First-principles data

An O atom (bonded to 3 In and 1 Zn; 3.72 Å from the defect) at an O vacancy (charge +2; the missing O was bonded to 3 In; nearest metals In at 2.1 Å, In at 2.5 Å, In at 2.8 Å, Zn at 3.0 Å and Zn at 3.3 Å) in amorphous In-Zn oxide (In:Zn = 2:1) was studied in HSE06 on r²SCAN geometries (remark: such values missed their lab check; a learned potential made the glass; includes a lasting rearrangement of the glass), where its electric quadrupole coupling constant C_Q of the O-17 nucleus equals 3.70 MHz.